| formula | symmetry | method | result |
|---|---|---|---|
| Li₂CdMoF₈ (lithium cadmium molybdenum fluoride) | C2/m, no. 12 | r2SCAN+U | spontaneous magnetization 0.16 T |
| Ag₂SeO₄ | Fddd, no. 70 | r²SCAN | dNN(Se–O) 1.66 Å; dNN(Ag–O) 2.35 Å |
| ordered Tl₂Te₀.₅Se₂.₅ | I4/m, no. 87 | r2SCAN+rVV10 | imaginary dielectric function ε2 (interband only) at 0.5 eV 65; imaginary dielectric function ε2 (interband only) at 0.75 eV 27; imaginary dielectric function ε2 (interband only) at 1 eV 19; imaginary dielectric function ε2 (interband only) at 1.25 eV 16; imaginary dielectric function ε2 (interband only) at 1.5 eV 27; imaginary dielectric function ε2 (interband only) at 2 eV 27 |
| NdFeGe₂ (neodymium iron germanide) | P-1, no. 2 | r²SCAN | Ge 4p orbital occupancy per atom 2.9; centre of gravity of the occupied Ge 4p states with respect to the Fermi energy -3.21 eV |